DFT results

PBEsol on HSE06 geometries gives Co on Si's site in diamond cubic Si in Fd-3m (charge 0, spin 1/2, about C3v symmetry, nucleus: Si with 4 Si at 2.35 to 2.36 Å, 5.91 Å from the atom with the most spin, mean of 3 alike) (remark: not fully relaxed; another electronic state than HSE06's; may be spin-contaminated; the isotropic part lacks core polarization) an isotropic ²⁹Si hyperfine coupling a of -17.0 MHz and an axial ²⁹Si hyperfine coupling b (A∥ = a + 2b) of -2.86 MHz.

DD-PBE0 on HSE06 geometries predicts that interstitial C in 3C-SiC in F-43m (3C polytype, charge +1, spin 1/2, about D2 symmetry, nucleus: Si with 4 C at 1.88 to 1.90 Å, 3.49 Å from the atom with the most spin, mean of 4 alike) (remark: the isotropic part lacks core polarization) has an isotropic ²⁹Si hyperfine coupling a of -2.44 MHz and an axial ²⁹Si hyperfine coupling b (A∥ = a + 2b) of -0.34 MHz.

DD-PBE0 on HSE06 geometries gives Ag replacing Si in low quartz (O2Si) (charge 0, spin 1/2, about C2 symmetry, nucleus: Si with 4 O at 1.60 to 1.62 Å, 3.6 Å from the atom with the most spin, mean of 2 alike) (remark: HSE06, which gave the structure, may spread the hole too far; the isotropic part lacks core polarization) an isotropic ²⁹Si hyperfine coupling a of -6.71 MHz and an axial ²⁹Si hyperfine coupling b (A∥ = a + 2b) of -0.45 MHz.

r²SCAN on HSE06 geometries gives a N antisite on the Si site in β-N4Si3 (charge +2, spin 1/2, about Cs symmetry, nucleus: Si with 4 N at 1.73 to 1.75 Å, 3.35 Å from the atom with the most spin, mean of 2 alike) (remark: the isotropic part lacks core polarization) an isotropic ²⁹Si hyperfine coupling a of 3.11 MHz and an axial ²⁹Si hyperfine coupling b (A∥ = a + 2b) of -0.61 MHz.